{"compound": "non-crystalline Ga-Zn oxide of metal composition Ga:Zn = 2:1", "system": "O atom (of a hydroxyl; neighbours Ga at 1.93 Å (which has 5 O), Zn at 2.08 Å (5 O), Zn at 2.16 Å (5 O); H at 0.973 Å; 0.97 Å from the defect) at interstitial H (charge +1; as a hydroxyl; nearest metals Zn at 2.4 Å, Ga at 2.4 Å, Ga at 2.5 Å, Zn at 2.6 Å and Ga at 2.7 Å)", "method": "r2SCAN with a full core hole", "remark": "such values missed their lab check; a learned potential made the glass", "defect-induced shift of the same atom's O K-edge onset [eV]": 2.11, "O K-edge XAS spectral centroid relative to that of the same atom in the absence of the defect [eV]": 0.65}
{"compound": "amorphous In-Ga-Zn oxide (In:Ga:Zn = 3:2:1)", "system": "O atom (neighbours Ga at 1.83 Å (which has 4 O), Zn at 1.86 Å (4 O), In at 2.17 Å (6 O); 2.95 Å from the defect) at an O vacancy (charge 0; the missing O was bonded to 2 In and 1 Zn; nearest metals In at 1.6 Å, In at 2.3 Å, Ga at 2.8 Å, Zn at 2.9 Å and Ga at 3.4 Å)", "method": "r2SCAN with half a core hole", "remark": "such values missed their lab check; a learned potential made the glass", "defect-induced shift of the same atom's O K-edge onset [eV]": 0.20, "O K-edge XAS spectral centroid relative to that of the same atom in the absence of the defect [eV]": 0.13}
{"compound": "Ga2O3 (amorphous)", "system": "O atom (of a hydroxyl; neighbours Ga at 1.88 Å (which has 4 O), Ga at 1.94 Å (5 O); H at 0.976 Å; 0.98 Å from the defect) at interstitial H (charge +1; as a hydroxyl; nearest metals Ga at 2.5 Å, Ga at 2.5 Å, Ga at 2.8 Å, Ga at 2.9 Å and Ga at 3.2 Å)", "method": "r2SCAN with a full core hole", "remark": "such values missed their lab check; a learned potential made the glass; includes a lasting rearrangement of the glass", "defect-induced shift of the same atom's O K-edge onset [eV]": 1.17, "O K-edge XAS spectral centroid relative to that of the same atom in the absence of the defect [eV]": 0.86}
{"compound": "non-crystalline In-Zn oxide of metal composition In:Zn = 2:1", "system": "O atom (of a hydroxyl; neighbours Zn at 2.13 Å (which has 5 O), In at 2.17 Å (6 O), In at 2.27 Å (6 O); H at 0.978 Å; 0.98 Å from the defect) at interstitial H (charge +1; as a hydroxyl; nearest metals Zn at 2.4 Å, In at 2.5 Å, Zn at 2.5 Å, In at 2.9 Å and Zn at 3.1 Å)", "method": "LAK with a full core hole on r2SCAN geometries", "remark": "such values missed their lab check; a learned potential made the glass", "defect-induced shift of the same atom's O K-edge onset [eV]": 2.09, "O K-edge XAS spectral centroid relative to that of the same atom in the absence of the defect [eV]": 0.87}
{"compound": "amorphous indium gallium zinc oxide with an atomic ratio of In:Ga:Zn = 1:2:1", "system": "O atom (neighbours Ga at 1.80 Å (which has 4 O), Ga at 1.97 Å (5 O), Zn at 2.03 Å (4 O), Zn at 2.49 Å (5 O); 2.17 Å from the defect) at an O vacancy (charge +2; the missing O was bonded to 2 Ga and 2 Zn; nearest metals Ga at 2.1 Å, Zn at 2.2 Å, Zn at 2.5 Å, Ga at 2.6 Å and Ga at 3.4 Å)", "method": "r2SCAN with a full core hole", "remark": "such values missed their lab check; a learned potential made the glass", "defect-induced shift of the same atom's O K-edge onset [eV]": -0.54, "O K-edge XAS spectral centroid relative to that of the same atom in the absence of the defect [eV]": -0.63}
{"compound": "reduced-density amorphous InGaZnO4 (ρ = 5.24 g cm⁻³)", "system": "O atom (neighbours Ga at 1.81 Å (which has 4 O), In at 2.06 Å (5 O), In at 2.11 Å (6 O); 2.13 Å from the defect) at an O vacancy (charge +2; the missing O was bonded to 1 In, 1 Ga and 1 Zn; nearest metals Ga at 2.4 Å, In at 2.5 Å, Zn at 2.6 Å, Ga at 2.8 Å and Zn at 3.3 Å)", "method": "LAK with a full core hole on r2SCAN geometries", "remark": "such values missed their lab check; a learned potential made the glass", "defect-induced shift of the same atom's O K-edge onset [eV]": 0.71, "O K-edge XAS spectral centroid relative to that of the same atom in the absence of the defect [eV]": -0.05}
{"compound": "amorphous In-Ga-Zn oxide (In:Ga:Zn = 2:1:1)", "system": "O atom (neighbours In at 2.07 Å (which has 5 O), In at 2.23 Å (6 O), In at 2.27 Å (6 O), In at 2.39 Å (5 O); 2.26 Å from the defect) at an O vacancy (charge +2; the missing O was bonded to 3 In and 1 Ga; nearest metals In at 2.2 Å, In at 2.3 Å, Ga at 2.4 Å, In at 2.5 Å and In at 3.3 Å)", "method": "LAK with a full core hole on r2SCAN geometries", "remark": "such values missed their lab check; a learned potential made the glass", "defect-induced shift of the same atom's O K-edge onset [eV]": 0.13, "O K-edge XAS spectral centroid relative to that of the same atom in the absence of the defect [eV]": -0.49}
{"compound": "amorphous Ga-Zn oxide (Ga:Zn = 1:2)", "system": "O atom (neighbours Zn at 1.83 Å (which has 3 O), Zn at 1.90 Å (4 O), Zn at 1.98 Å (4 O); 2.98 Å from the defect) at an O vacancy (charge +2; the missing O was bonded to 4 Zn; nearest metals Zn at 1.9 Å, Zn at 2.1 Å, Zn at 2.4 Å, Zn at 3.0 Å and Zn at 3.3 Å)", "method": "LAK with a full core hole on r2SCAN geometries", "remark": "such values missed their lab check; a learned potential made the glass", "defect-induced shift of the same atom's O K-edge onset [eV]": -0.58, "O K-edge XAS spectral centroid relative to that of the same atom in the absence of the defect [eV]": -0.06}